Calculated properties

- monoclinic HfO2 (space group No. 14), interstitial C, total magnetic moment 0 μB for q = 0 and 1 μB for q = -1, metastable configuration at q = -1: HSE (remark: one charge is never the lowest (negative U)) mass-weighted displacement ΔQ between the charge states (0/-1) 4.30 amu^½ Å, largest displacement of an atom between the charge states (0/-1) 0.44 Å